Computed values

With r²SCAN, we obtain for substitutional hydrogen on an oxygen site, H_O, in amorphous indium gallium zinc oxide (In:Ga:Zn = 3:1:1) (charge -1, with H bonded to Zn at 1.70 Å, Zn at 1.81 Å, In at 2.17 Å, and 2.57 Å from the nearest O) (remark: a learned potential made the glass; this method's wavenumbers just missed their lab check) a highest harmonic wavenumber of H of 1387 1/cm and a QTAIM charge of H of -0.47 e.
Calculations on tetragonal (P42/nmc) HfO2 with Ti on 6.25% of the cation sites (clamped to the polar phase's (001) plane at -1% biaxial strain, in its own lowest orientation, one quasi-random Hf30Ti2O64 cell) with r²SCAN+rVV10 (remark: not checked against measurements; the tetragonal cell is distorted, and is tetragonal only on average) yield an orientationally averaged ε∞ of 4.82.
With PBE0-D3(BJ), we obtain for the gas-phase reaction V(NMe2)4 + H2O → V(NMe2)3(OH) + HNMe2 (remark: not checked against measurements; the barrier from the reactants' complex may be much higher) a one-step enthalpic barrier at 298 K, measured from the isolated reactants of 15.2 kJ mol⁻¹ and an activation entropy at 298 K and 1 bar for a single step, relative to separated reactants of -152 J/(mol K).
With r²SCAN on r²SCAN+rVV10 geometries, we obtain for an O atom (bonded to 2 Si and Ni of the surface) of reacted O3 (split into O (on Si) and 2 × O (on Ni and Si)) on clean (010)-oriented NiSi surface (Pnma convention, b shorter than a and c) (coverage 0.89 per nm²) (remark: the thin slab distorts; the surface is metastable, as it has a lower form; other products may be lower) a Bader charge on O in the ground state of -1.57 e, a final-state partial charge on O from Bader analysis, including the charge of the core hole of -0.98 e and a gain in QTAIM electron population of the adsorbate due to the core hole (exaggerates the charge transfer) of 0.45.
Calculations on near-interfacial V_O in an amorphous Al2O3/In3GaZn2O8 bilayer, both layers amorphous (6.7 Å into the amorphous In3GaZn2O8 from interface 2, total charge +1, reaction: H in the O vacancy → the vacancy + H on a nearby anion) with HSE (remark: one path at one site in one model; not checked against measurements) yield a barrier for the forward reaction of 0.49 eV.
Calculations on polar o-phase Hf0.5Zr0.5O2 (Pca2_1) doped with La on 6.25% of cation sites, with 1.56% of the O sites vacant for charge compensation and a further 3.12% vacant uncompensated (stress-free, one quasi-random Hf15Zr15La2O61 cell) with r²SCAN+rVV10 (remark: not checked against measurements) yield an average low-frequency dielectric constant at constant strain of 24.1, an orientationally averaged ε∞ of 5.57, an ε11^S (static, a = long axis) of 21.3, a static relative permittivity εr along the b axis at constant strain of 25.4 and a κ along the polar axis c (static, fixed strain) of 25.7.
Calculations on wurtzite GaN with Li on 4.17% of the cation sites and P on 4.17% of the cation sites (stress-free, one quasi-random Ga44Li2P2N48 cell) with r²SCAN+rVV10 (remark: not checked against measurements) yield an a-axis length of 3.165 Å and a unit-cell edge c of 5.156 Å.
Calculations on a free-standing (101) slab of polar orthorhombic (Pca21) HfO2 with 8 cation layers (polar axis c, with 3 HF taken up on each face per 36 Å² cell) with r²SCAN+rVV10 (remark: not checked against measurements; includes the effect of the field from its faces' net charge; it may have no barrier to the lower form; only metastable) yield a slab energy in excess of the bulk crystal and free HF at 0 K, divided by the total area of both surfaces of -0.405 J/m2, an energy with respect to the bulk monoclinic (P21/c) phase and isolated HF at 0 K of -70.2 meV per cation, a mean HF uptake energy per molecule, relative to the adsorbate-free film (negative if downhill) of -2.101 eV and a relative energy (vs. this slab's lowest-energy structure found) of 71 meV per cation.
Calculations on the etch step *RuO2 + *F → RuO2F(g) (the Ru is an adatom, and takes F from the terrace) on Ru(0001) with a terrace F density of 4.0 per nm² (1.01 nm² cell) with rev-vdW-DF2//r²SCAN+rVV10 (remark: not checked against measurements) yield an E(adsorbed product, lowest form found) − E(reactant state) of -0.31 eV.
Calculations on an O vacancy with added NH (charge 0; at the interface; nearest its centre are H at 0.5 Å, N at 0.5 Å and Ga at 2.1 Å) in a stack of all-amorphous Al2O3-on-InGaZn4O7 stack with PBEsol on HSE06 geometries (remark: atoms' shifts narrowly missed their lab check; one small model of the interface; includes a wider rearrangement of the stack; atoms move off their sites) yield an initial-state contribution to the defect-induced O 1s binding-energy shift ΔEB of an individual atom 3.0 Å from the defect center (algebraically lower of 2 distinct shifts at that distance) of -0.14 eV, a defect-induced chemical shift of the oxygen 1s binding energy (initial state, one atom, higher-valued of 2 environments at 3.0 Å from the defect centre) of 0.06 eV, an initial-state contribution to the defect-induced O 1s binding-energy shift ΔEB of an individual atom 3.1 Å from the defect center (algebraically lower of 2 distinct shifts at that distance) of -0.10 eV, an initial-state ΔBE(O 1s) due to the defect (avg. of 2 atoms, higher ΔBE of 2 site types 3.1 Å from defect center) of 0.00 eV, a defect-induced Al 2p core-level binding-energy shift without final-state effects, for an individual atom 3.2 Å from the defect centre of -0.08 eV and a defect-induced O 1s core-level binding-energy shift without final-state effects, for an individual atom 3.3 Å from the defect centre of 0.06 eV.
With r²SCAN+rVV10, we obtain for a 5-atom Ir cluster on monolayer 1T-PtSe2 (lowest heaped or upright form) (remark: the program warned about an electronic state) a shortest Ir-Ir distance in the cluster of 2.40 Å, a shortest interatomic distance to Se in the surface of 2.39 Å, a qB(cluster) of 0.14 e, a cluster net spin magnetic moment from Hirshfeld analysis of 0.8 Bohr magnetons and an adhesion energy relative to the free cluster frozen in its supported geometry (positive = bound) of 7.65 eV.
Calculations on the reaction 1/2 H2(g) → H(surface) on Mo(110) slab, initially bare, with H surface coverage of 10.7 atoms per square nanometre (0.84 nm² cell) with RPBE//r²SCAN+rVV10 (remark: r2SCAN+rVV10 missed its lab check) yield a ΔEr averaged over coverage from 0 to this value of -0.58 eV and a coverage-averaged reaction energy, 7.2 nm⁻² → this coverage of -0.53 eV.